Q: What does r2SCAN give for a randomly mixed alloy of Cr0.25Zn0.75O in P6_3/mmc, No. 194?
A: The mean sizes of spin moments in atomic spheres (Cr) is 2.89 μB.

Q: What does r2SCAN+U give for a randomly mixed alloy of YCo0.75V0.25O3 in Pnma, No. 62?
A: The mean sizes of spin moments in atomic spheres (Co) is 0.69 μB and the mean sizes of spin moments in atomic spheres (V) is 0.95 μB.

Task: estimate the r2SCAN result for a randomly mixed alloy of Zr2.25Ti0.75Si in P4_2/n, No. 86.
Answer: mean sizes of spin moments in atomic spheres (Zr) 0.07 μB and mean sizes of spin moments in atomic spheres (Ti) 0.46 μB

Q: What does r2SCAN give for a randomly mixed alloy of Y0.625Gd0.375NbO4 in C2/c, No. 15?
A: The mean sizes of spin moments in atomic spheres (Gd) is 6.88 μB.

Q: What does r2SCAN give for a randomly mixed alloy of MnRh0.5Ir0.5 in Pm-3m, No. 221?
A: The mean sizes of spin moments in atomic spheres (Mn) is 3.80 μB, the mean sizes of spin moments in atomic spheres (Rh) is 0.19 μB and the mean sizes of spin moments in atomic spheres (Ir) is 0.11 μB.

Q: What does r2SCAN give for a randomly mixed alloy of Mn3Ag0.5Cu0.5N in Pm-3m, No. 221?
A: The mean sizes of spin moments in atomic spheres (Mn) is 3.24 μB and the mean sizes of spin moments in atomic spheres (N) is 0.06 μB.

Q: What does r2SCAN+U give for a randomly mixed alloy of Ge0.125V0.875O2 in Pmma, No. 51 (remark: The cell didn't keep the structure that is given, since the atoms of one kind of site moved 0.10 Å together, so its values are those of a distorted form)?
A: The mean sizes of spin moments in atomic spheres (V) is 0.83 μB.

Task: estimate the r2SCAN result for a random alloy of Mo0.75Cr0.25P4 in C2/c.
Answer: mean sizes of spin moments in atomic spheres (Cr) 0.95 μB and mean sizes of spin moments in atomic spheres (Mo) 0.07 μB

Q: What does r2SCAN+rVV10 give for a randomly mixed alloy of Ru0.083Bi1.917Te3 in R-3m, No. 166?
A: The mean sizes of spin moments in atomic spheres (Ru) is 0.64 μB.

Task: estimate the r2SCAN+U result for a randomly mixed alloy of Mn0.75Ni0.25TiO3 in R-3, No. 148.
Answer: mean sizes of spin moments in atomic spheres (Mn) 4.14 μB and mean sizes of spin moments in atomic spheres (Ni) 1.70 μB

Task: estimate the r2SCAN result for a randomly mixed alloy of Ni0.5Co1.5MnSn in Fm-3m, No. 225.
Answer: mean sizes of spin moments in atomic spheres (Co) 1.28 μB, mean sizes of spin moments in atomic spheres (Ni) 0.53 μB and mean sizes of spin moments in atomic spheres (Mn) 3.56 μB

Q: What does r2SCAN give for a random alloy of Co2FeGa0.75Si0.25 in Fm-3m?
A: The mean sizes of spin moments in atomic spheres (Co) is 1.34 μB, the mean sizes of spin moments in atomic spheres (Fe) is 2.98 μB and the mean sizes of spin moments in atomic spheres (Ga) is 0.06 μB.

Q: What does r2SCAN give for a randomly mixed alloy of Cu2Zn0.5Mn0.5SiS4 in Pmn2_1, No. 31?
A: The mean sizes of spin moments in atomic spheres (Mn) is 4.16 μB.

Task: estimate the r2SCAN result for a randomly mixed alloy of Ca0.5Ba1.5CuO3 in Immm, No. 71.
Answer: mean sizes of spin moments in atomic spheres (Cu) 0.42 μB

Task: estimate the r2SCAN result for a randomly mixed alloy of Zr3.75Mn1.25Si3 in P6_3/mcm, No. 193.
Answer: mean sizes of spin moments in atomic spheres (Zr) 0.05 μB and mean sizes of spin moments in atomic spheres (Mn) 3.63 μB

Q: What does r2SCAN give for a random alloy of VAl2.25Pt0.75 in I4/mmm?
A: The mean sizes of spin moments in atomic spheres (V) is 1.44 μB.

Task: estimate the r2SCAN+U result for a randomly mixed alloy of LaFe0.25V0.75O3 in P2_1/c, No. 14.
Answer: mean sizes of spin moments in atomic spheres (Fe) 3.96 μB, mean sizes of spin moments in atomic spheres (V) 1.49 μB and mean sizes of spin moments in atomic spheres (O) 0.05 μB

Q: What does r2SCAN give for a randomly mixed alloy of Ru0.067Y0.933N in Fm-3m, No. 225?
A: The mean sizes of spin moments in atomic spheres (Ru) is 0.55 μB.

Task: estimate the r2SCAN+rVV10 result for a randomly mixed alloy of Ti0.75Sc0.25Te in P6_3/mmc, No. 194.
Answer: mean sizes of spin moments in atomic spheres (Sc) 0.09 μB and mean sizes of spin moments in atomic spheres (Ti) 1.24 μB

Task: estimate the r2SCAN+U result for a random alloy of Ni0.5Mg0.5WO4 in P2/c.
Answer: mean sizes of spin moments in atomic spheres (Ni) 1.71 μB

Task: estimate the r2SCAN result for a randomly mixed alloy of Ba2LaRu0.75Bi0.25O6 in P-1, No. 2.
Answer: mean sizes of spin moments in atomic spheres (Ru) 1.61 μB and mean sizes of spin moments in atomic spheres (O) 0.08 μB

Task: estimate the r2SCAN+U result for a randomly mixed alloy of Y0.25Gd0.75VO3 in Pnma, No. 62.
Answer: mean sizes of spin moments in atomic spheres (Gd) 6.84 μB and mean sizes of spin moments in atomic spheres (V) 1.52 μB

Task: estimate the r2SCAN result for a randomly mixed alloy of Fe0.75Au0.25 in Im-3m, No. 229.
Answer: mean sizes of spin moments in atomic spheres (Au) 0.12 μB and mean sizes of spin moments in atomic spheres (Fe) 2.95 μB

Task: estimate the r2SCAN+U result for a random alloy of Ni2.167Co0.833V2O8 in Cmce.
Answer: mean sizes of spin moments in atomic spheres (Co) 2.58 μB, mean sizes of spin moments in atomic spheres (Ni) 1.68 μB and mean sizes of spin moments in atomic spheres (V) 0.05 μB